amorphous InGaZnO4 with a low mass density of 5.24 g cm⁻³, In atom (bonded to 5 O; 3.33 Å from the defect) at interstitial H (charge -1; as H on metal; nearest metals Zn at 1.8 Å, In at 1.9 Å, Zn at 2.7 Å, Ga at 2.7 Å and In at 2.8 Å) | LAK on r2SCAN geometries (remark: such values missed their lab check, which had only other elements; a learned potential made the glass; usually not the lowest form at this charge; includes a lasting rearrangement of the glass) | C_Q (e²qQ/h) of ¹¹⁵In: -230 MHz